Computed values

When aqueous [Bi(C2H3O2)(H2O)6]²⁺ (dodecahedral, singlet, ligand bound by 2 carboxyl O; ligand, in any protonation state: acetate) is calculated with B3LYP-D4/C-PCM with 12 explicit outer waters (remark: a structure keeps a stray imaginary mode), the mean bond length from Bi to the ligand's carboxyl O is 2.538 Å, the mean bond length from Bi to water is 2.538 Å, the number of hydrogen bonds donated to the outer waters is 12 and the number of hydrogen bonds accepted from the outer waters is 5.